Computed values

MgCdTe2 [R3m], Ag substituting for Mg (site 1 of 2), 1 in 8 by MACE-MPA-0+D3(BJ) (machine-learned potential) -> substitution energy 1.60 eV
Ti$_{2}$TaMn [P4/mmm], (110) slab, 16.8 Å thick film by rev-vdW-DF2 (remark: doubtful: it includes the strain energy of another functional's geometry) -> surface energy 2.40 J/m²
TaNb$_{2}$Mn$_{3}$ [P4/mmm], neutral niobium-on-tantalum antisite, 24-atom cell, μ$_{i}$ = μ$_{i}$(pure element) by DFT (PBEsol) -> formation energy 0.25 eV
1T-TiS2 [P-3m1], Cr substituting for Ti, 1 in 9 by r2SCAN+rVV10 -> lattice constant a 3.399 Å, lattice constant c 5.680 Å, mean distance from the doped site to its 6 nearest neighbours 2.399 Å, change in volume per atom -1.744 %
BaMgAu2Zn2 [P-3m1], (10-10) surface, 15.6 Å film by HISS -> density of states within about 0.2 eV of the Fermi level 0.374 states/eV per atom
Cs$_{2}$NiBr$_{5}$ [I4mm] by HISS -> mean electron effective mass 1.65 electron masses
Y3CuAg2 [P4/mmm] by vdW-DF3-opt1 -> volume 22.0 Å³ per atom
BaMnWO$_{6}$ [P312], (11$\bar{2}$0) slab, 7.6 Å thick film by LDA+U -> ionization potential 6.14 eV
MoCu$_{3}$Se$_{4}$ [P$\bar{4}$3m], phosphorus-on-selenium substitution, site fraction 1/16 by r2SCAN meta-GGA -> lattice constant a 5.592 Å, mean distance from the doped site to its 4 nearest neighbours 2.279 Å, change in volume per atom -0.736 %
TiIn3 [I4/mmm], (100) surface, 6.2 Å film by r2SCAN+SOC -> surface energy 1.08 J/m²
ordered GaP$_{0.75}$Sb$_{0.25}$ [P3m1], neutral phosphorus interstitial, 32-atom cell, μ$_{i}$ = μ$_{i}$(pure element) by SG4 (remark: doubtful: it includes the strain energy of another functional's geometry) -> formation energy 1.64 eV
ordered Cd$_{0.125}$Zn$_{0.875}$O [P3m1], neutral zinc vacancy (site 3 of 7), simulation box of 48 atoms by HISS (remark: doubtful) -> calculated widest gap near the Fermi level 1.838 eV, net spin moment of the cell 2 μB